DFT results

Calculations on Ru2Sr2GeN (Immm) with r2SCAN meta-GGA yield an elastic constant (C44) of 16.4 GPa, an elastic constant (C55) of 19.0 GPa and an elastic constant (C66) of 53.9 GPa.
Calculations on Zr2ZnAg2F14 (C2/m) with r2SCAN meta-GGA yield an electron density of states mass of 6.3 m_e, an effective density of conduction states at 300 K of 4e+20 per cm³, a distance to the next conduction band of its spin of 0.06 eV, a hole mass of 4.5 m_e, a hole density of states mass of 5.6 m_e and an effective density of valence states at 300 K of 3.3e+20 per cm³.
With r2SCAN meta-GGA, we obtain for PdNi2Cr (P4/mmm) a log moment slope with log volume of 1.40 and a hydrostatic bulk modulus of 174 GPa.
Calculations on Sr2BaO3 (Immm) with r2SCAN meta-GGA yield a bulk over shear modulus of 1.74, a longitudinal sound speed of 5.31 km/s, a transverse sound speed of 3.03 km/s, a mean sound speed of 3.37 km/s, a Debye temperature of 379 K and a minimum lattice thermal conductivity of 0.90 W/(m K).
With r2SCAN meta-GGA, we obtain for InMn3Sb5 (P6/mmm) a log moment slope with log volume of 0.58.
Calculations on CrTiGeC (P-3m1) with r2SCAN meta-GGA yield a shear modulus of 102 GPa, a Young's modulus of 251 GPa, a Poisson ratio of 0.24, a density of 6.03 g/cm³, a hydrostatic bulk modulus of 159 GPa and a universal anisotropy index of 0.04.
Calculations on Pa3K5Se8 (R-3m) with HSE06 hybrid DFT yield a calculated least direct gap of 0.44 eV.
Calculations on ScHf3Ru4 (Pmmm) with r2SCAN meta-GGA yield a unscreened plasma energy of free electrons of 5.02 eV, a least unscreened plasma energy over polarisations of 4.78 eV, a lowest plasmon of 12.62 eV, a sunlight absorbed by an opaque piece of 48 %, a daylight through a 10 nm film of 23 % and a width of hyperbolic range of 0.00 eV.
With r2SCAN meta-GGA, we obtain for Ga2Co5As (Pbam) a states at the Fermi level of 0.43 per eV per atom.
Calculations on ZrSc2Se4 (C2/m) with r2SCAN meta-GGA yield a resistivity times mean free path along worst axis of 120 ×10⁻¹⁶ Ω m².
Calculations on ZrBiS2 (C2/c) with r2SCAN meta-GGA yield an interband ε2 (3 eV) of 7.8 and an interband ε2 (5 eV) of 6.7.
Calculations on Y3Cu2Zn4 (C2/m) with r2SCAN meta-GGA yield a reflectance (450 nm) of 39 %, a reflectance (550 nm) of 69 %, a reflectance (633 nm) of 74 % and a reflectance (650 nm) of 75 %.